Calculated properties

orthorhombic boron nitride (Fmm2), [100]–[010] shear strain: +1.5% | r2SCAN+rVV10 | strain energy 0.075 meV per atom | shear component of the stress tensor 0.180 GPa
Ag2CdSiSSe3 (Cm), +2% biaxial strain in the (001) plane | LDA | strain energy 3.087 meV per atom | avg. in-plane stress (+ = tension) 1.056 GPa
wurtzite cadmium sulfide (P63mc), -1.5% strain along the [1-100] axis, no transverse cell relaxation | Stillinger-Weber (force field) | strain energy 2.110 meV per atom | axial stress under uniaxial loading (tensile positive) -1.857 GPa
monoclinic Ti2LaKO6 (C2/m), +2% strain along the [010] axis, no transverse cell relaxation | r²SCAN | strain energy 3.757 meV per atom | axial stress under uniaxial loading (tensile positive) 3.515 GPa
rhombohedral AlScBi2O6 (R3), (0001) in-plane biaxial strain of +0.75% | LDA | strain energy 1.307 meV per atom | avg. in-plane stress (+ = tension) 2.642 GPa
trigonal PtSnS4 (P-3m1), uniaxial [1-100] strain of +3% | PET-OMat-S+D3(BJ) (machine-learned potential) | strain energy 7.176 meV per atom | axial stress under uniaxial loading (tensile positive) 3.876 GPa
rhombohedral Rh5Mg (R32), (0001) in-plane biaxial strain of -2.4% | PET-OMat-S (machine-learned potential) | strain energy 18.18 meV per atom | avg. in-plane stress (+ = tension) -9.550 GPa
TaNb3V4Al4 (Pmm2), +1% biaxial strain in the (001) plane, other dimensions held | PET-MAD-S 1.6 (machine-learned potential) | strain energy 3.356 meV per atom | avg. in-plane stress (+ = tension) 3.378 GPa
wurtzite CdSe (P63mc), +2% biaxial strain in the (10-10) plane, other dimensions held | r²SCAN | strain energy 7.934 meV per atom | avg. in-plane stress (+ = tension) 2.106 GPa
tetragonal PbHgSe2 (P-4m2), (110) in-plane biaxial strain of +3% | LDA | strain energy 2.388 meV per atom | avg. in-plane stress (+ = tension) 0.370 GPa
triclinic GaPOS3 (P1), +2.4% strain along the [001] axis, no transverse cell relaxation | r²SCAN | strain energy 1.822 meV per atom | axial stress under uniaxial loading (tensile positive) 1.144 GPa
tetragonal InAgGeSe4 (I-4), +1.5% strain along the [001] axis, no transverse cell relaxation | MACE-MPA-0 (machine-learned potential) | strain energy 0.879 meV per atom | axial stress under uniaxial loading (tensile positive) 0.684 GPa
orthorhombic HZO (Pmn21), uniaxial [100] strain of +1.5% | GGA-PBEsol | strain energy 1.831 meV per atom | axial stress under uniaxial loading (tensile positive) 3.932 GPa
monoclinic AuAgSr2O4 (C2/m), (100) in-plane biaxial strain of -0.5% | r²SCAN | strain energy 0.333 meV per atom | avg. in-plane stress (+ = tension) -0.675 GPa
zircon lutetium orthovanadate, uniaxial [110] strain of +2% | GGA-PBEsol | strain energy 1.212 meV per atom | axial stress under uniaxial loading (tensile positive) 1.561 GPa
trigonal ZnMgO2 (P-3m1), uniaxial [0001] strain of +1% | rigid-ion Morse (force field) | strain energy 0.818 meV per atom | axial stress under uniaxial loading (tensile positive) 2.841 GPa